| Compound | Case | Theory | Remark | Result |
|---|---|---|---|---|
| amorphous InGaZnO4 of low density (5.53 g/cm³) | Zn atom (neighbours O at 1.94, 2.15 and 2.26 Å; H at 1.62 Å; nearest metal Zn at 2.80 Å; 1.34 Å from the defect) at an O vacancy holding one H (charge 0; as H on metal; the missing O was bonded to 1 In and 2 Zn; nearest metals Zn at 1.3 Å, Zn at 2.1 Å, In at 2.1 Å, Ga at 3.1 Å and Zn at 3.7 Å) | HSE06 on r2SCAN geometries | a learned potential made the glass; it may ionize in a larger cell; this form is never the stable one in HSE06 | s-projected atomic spin population (PAW sphere) 0.018 electrons; l = 1 projected spin population in the atom's PAW augmentation sphere 0.030 electrons; d-projected spin population within the atomic PAW sphere 0.013 electrons |
| amorphous Ga-Zn oxide (Ga:Zn = 5:1) | Ga atom (neighbours O at 1.82, 1.86, 1.87 and 1.95 Å; nearest metal Ga at 2.98 Å; 4.5 Å from the defect) at an O vacancy holding one H (charge 0; as H on metal; the missing O was bonded to 3 Ga; nearest metals Ga at 1.5 Å, Ga at 1.8 Å, Ga at 2.1 Å, Ga at 3.2 Å and Ga at 3.7 Å) | LAK on r2SCAN geometries | a learned potential made the glass; this form is never the stable one in HSE06 | s-projected atomic spin population (PAW sphere) 0.003 electrons; l = 1 projected spin population in the atom's PAW augmentation sphere 0.003 electrons; d-projected spin population within the atomic PAW sphere 0.001 electrons |
| amorphous oxide with a metal composition of In:Ga:Zn = 1:2:1 | In atom (neighbours O at 2.07, 2.11, 2.13, 2.16 and 2.20 Å; nearest metal Zn at 2.97 Å; 4.69 Å from the defect) at an O vacancy (charge +1; the missing O was bonded to 2 Ga and 1 Zn; nearest metals Zn at 1.8 Å, Ga at 1.8 Å, Ga at 2.9 Å, Ga at 3.2 Å and Ga at 3.2 Å) | r²SCAN | a learned potential made the glass; this form is never the stable one in HSE06 | s-projected atomic spin population (PAW sphere) 0.002 electrons; l = 1 projected spin population in the atom's PAW augmentation sphere 0.002 electrons; d-projected spin population within the atomic PAW sphere 0.001 electrons |
| amorphous oxide with a metal composition of In:Ga:Zn = 1:3:6 | Zn atom (neighbours O at 1.97, 2.03, 2.09 and 2.10 Å; H at 1.70 Å; nearest metal Zn at 2.95 Å; 1.7 Å from the defect) at interstitial H (charge 0; as H on metal; nearest metals Zn at 1.7 Å, In at 2.3 Å, Zn at 2.5 Å, Ga at 2.6 Å and Ga at 3.2 Å) | HSE06 on r2SCAN geometries | a learned potential made the glass; the structure isn't a minimum in HSE06; this form is never the stable one in HSE06 | s-projected atomic spin population (PAW sphere) -0.011 electrons; l = 1 projected spin population in the atom's PAW augmentation sphere 0.009 electrons; d-projected spin population within the atomic PAW sphere 0.058 electrons |
| amorphous In-Ga-Zn oxide (In:Ga:Zn = 2:3:1) | In atom (neighbours O at 2.16, 2.17, 2.20, 2.24, 2.37 and 2.46 Å; nearest metal In at 3.08 Å; 5.22 Å from the defect) at an O vacancy (charge +1; the missing O was bonded to 2 In and 2 Ga; nearest metals Ga at 1.9 Å, In at 2.0 Å, In at 2.6 Å, Ga at 2.7 Å and Zn at 3.0 Å) | HSE06 on r2SCAN geometries | a learned potential made the glass; this form is never the stable one in HSE06 | s-projected atomic spin population (PAW sphere) 0.001 electrons; l = 1 projected spin population in the atom's PAW augmentation sphere 0.000 electrons; d-projected spin population within the atomic PAW sphere 0.000 electrons |
| Ga2O3 with an amorphous structure | O atom (neighbours Ga at 1.87 Å (which has 4 O), Ga at 1.92 Å (5 O), Ga at 1.99 Å (6 O); 2.27 Å from the defect) at an O vacancy holding one H (charge 0; as H on metal; the missing O was bonded to 4 Ga; nearest metals Ga at 1.6 Å, Ga at 2.0 Å, Ga at 2.2 Å, Ga at 2.2 Å and Ga at 3.3 Å) | r²SCAN | a learned potential made the glass; it may ionize in a larger cell; this form is never the stable one in HSE06 | s-projected atomic spin population (PAW sphere) 0.004 electrons; l = 1 projected spin population in the atom's PAW augmentation sphere 0.042 electrons |
| amorphous oxide with a metal composition of In:Ga:Zn = 1:3:2 | O atom (neighbours Ga at 1.82 Å (which has 3 O), Zn at 2.01 Å (5 O), In at 2.18 Å (6 O), Zn at 2.47 Å (5 O); 2.62 Å from the defect) at an O vacancy holding two H (charge +1; as one H on metal and a hydroxyl; the missing O was bonded to 2 Ga and 2 Zn; nearest metals Zn at 1.7 Å, Ga at 1.9 Å, Ga at 2.3 Å, Zn at 2.5 Å and Ga at 3.4 Å) | r²SCAN | a learned potential made the glass; it may ionize in a larger cell; this form is never the stable one in HSE06 | s-projected atomic spin population (PAW sphere) 0.007 electrons; l = 1 projected spin population in the atom's PAW augmentation sphere 0.045 electrons |
| gallium zinc oxide (amorphous, 1 Ga per 1 Zn) | Ga atom (neighbours O at 1.81, 1.85, 1.91 and 1.94 Å; nearest metal Ga at 2.87 Å; 3.19 Å from the defect) at interstitial H (charge 0; as H on metal; nearest metals Zn at 1.8 Å, Zn at 1.9 Å, Ga at 2.5 Å, Ga at 3.2 Å and Zn at 3.5 Å) | HSE06 on r2SCAN geometries | a learned potential made the glass; the structure isn't a minimum in HSE06; this form is never the stable one in HSE06 | s-projected atomic spin population (PAW sphere) -0.001 electrons; l = 1 projected spin population in the atom's PAW augmentation sphere -0.002 electrons; d-projected spin population within the atomic PAW sphere 0.000 electrons |
| indium zinc oxide (amorphous, 1 In per 3 Zn) | Zn atom (neighbours O at 1.92, 1.94 and 1.98 Å; H at 1.68 Å; nearest metal Zn at 2.80 Å; 1.68 Å from the defect) at an O vacancy holding two H (charge +1; as two H on metals; the missing O was bonded to 1 In and 3 Zn; nearest metals Zn at 1.9 Å, Zn at 2.1 Å, Zn at 2.2 Å, In at 2.4 Å and Zn at 3.0 Å) | HSE06 on r2SCAN geometries | a learned potential made the glass; the structure isn't a minimum in HSE06; this form is never the stable one in HSE06 | s-projected atomic spin population (PAW sphere) -0.001 electrons; l = 1 projected spin population in the atom's PAW augmentation sphere 0.024 electrons; d-projected spin population within the atomic PAW sphere 0.044 electrons |
| gallium zinc oxide (amorphous, 1 Ga per 5 Zn) | O atom (neighbours Zn at 1.96 Å (which has 4 O), Zn at 1.98 Å (4 O), Zn at 1.98 Å (4 O), Zn at 2.07 Å (4 O); 2.46 Å from the defect) with the most spin in its sphere at interstitial H (charge 0; as H on metal; nearest metals Zn at 1.7 Å, Zn at 1.8 Å, Zn at 3.1 Å, Zn at 3.3 Å and Ga at 3.3 Å) | HSE06 on r2SCAN geometries | a learned potential made the glass; the structure isn't a minimum in HSE06; this form is never the stable one in HSE06 | s-projected atomic spin population (PAW sphere) 0.005 electrons; l = 1 projected spin population in the atom's PAW augmentation sphere 0.223 electrons |
| amorphous In-Ga oxide (In:Ga = 1:1) | In atom (neighbours O at 2.08, 2.16, 2.21, 2.21, 2.26 and 2.32 Å; nearest metal Ga at 3.14 Å; 4.16 Å from the defect) at an O vacancy (charge +1; the missing O was bonded to 2 In and 1 Ga; nearest metals In at 2.1 Å, In at 2.3 Å, Ga at 3.3 Å, In at 3.4 Å and In at 3.6 Å) | LAK on r2SCAN geometries | a learned potential made the glass; it may ionize in a larger cell; this form is never the stable one in HSE06 | s-projected atomic spin population (PAW sphere) 0.005 electrons; l = 1 projected spin population in the atom's PAW augmentation sphere 0.001 electrons; d-projected spin population within the atomic PAW sphere 0.000 electrons |
| indium gallium oxide (amorphous, 1 In per 5 Ga) | Ga atom (neighbours O at 1.81, 1.85, 1.85 and 1.94 Å; H at 2.18 Å; nearest metal Ga at 2.73 Å; 2.18 Å from the defect) at interstitial H (charge 0; as H on metal; nearest metals Ga at 2.2 Å, Ga at 2.9 Å, In at 3.1 Å, Ga at 3.3 Å and Ga at 3.3 Å) | HSE06 on r2SCAN geometries | a learned potential made the glass; the structure isn't a minimum in HSE06; this form is never the stable one in HSE06 | s-projected atomic spin population (PAW sphere) -0.006 electrons; l = 1 projected spin population in the atom's PAW augmentation sphere 0.001 electrons; d-projected spin population within the atomic PAW sphere 0.013 electrons |
| gallium zinc oxide (amorphous, 2 Ga per 1 Zn) | Zn atom (neighbours O at 1.95, 1.95, 1.99 and 2.03 Å; nearest metal Ga at 2.93 Å; 2.83 Å from the defect) at interstitial H (charge 0; as H on metal; nearest metals Zn at 1.8 Å, Zn at 1.9 Å, Zn at 2.8 Å, Zn at 3.1 Å and Ga at 3.3 Å) | LAK on r2SCAN geometries | a learned potential made the glass; this form is never the stable one in HSE06 | s-projected atomic spin population (PAW sphere) -0.001 electrons; l = 1 projected spin population in the atom's PAW augmentation sphere -0.001 electrons; d-projected spin population within the atomic PAW sphere 0.001 electrons |
| amorphous oxide with a metal composition of In:Ga:Zn = 2:1:2 | Zn atom (neighbours O at 1.93, 1.96 and 2.01 Å; nearest metal Zn at 2.81 Å; 1.47 Å from the defect) with the most spin in its sphere at an O vacancy (charge +1; the missing O was bonded to 1 In and 3 Zn; nearest metals Zn at 1.5 Å, Zn at 2.1 Å, In at 2.5 Å, Zn at 3.5 Å and Ga at 3.6 Å) | LAK on r2SCAN geometries | a learned potential made the glass; it may ionize in a larger cell; this form is never the stable one in HSE06 | s-projected atomic spin population (PAW sphere) 0.091 electrons; l = 1 projected spin population in the atom's PAW augmentation sphere 0.074 electrons; d-projected spin population within the atomic PAW sphere -0.014 electrons |